Calculated properties

Formula, Space group, Functional, Result
InScS3, "Cmc2_1, No. 36", r2SCAN+rVV10, minimum CB to CB+1 separation ΔE_min around the CBM 0.00 eV; m*e along the lightest axis 0.67 m_e; effective electron mass mn* in the direction of largest mass 5.55 m_e; magnitude of the exchange splitting of the conduction band edge 0.00 eV; energy separation to the next conduction band at the CBM 0.25 eV; smallest energy separation to the next band among states near the valence band maximum 0.25 eV
ordered ZnBeTe1.9375S0.0625, "Imm2, No. 44", HSEsol, formation enthalpy -0.53 eV atom⁻¹
Pb5La2, "Cmmm, No. 65", r2SCAN+rVV10, formation enthalpy -0.62 eV atom⁻¹
Ta3Sn, Pm-3n, r²SCAN, equilibrium crystal shape (ECS) elongation 1; flatness of the crystal's equilibrium form 1; mean surface energy of the equilibrium morphology 2.05 J m⁻²; formation energy E_f of 5 nm NPs 0.213 eV atom⁻¹; Wadell sphericity of the Wulff polyhedron 0.96